Computed values

| crystal | symmetry | method | volume [Å³ per atom] |
|---|---|---|---|
| Co$_2$Rb$_3$CsO$_4$ | Amm2 | PBEsol | 23.0 |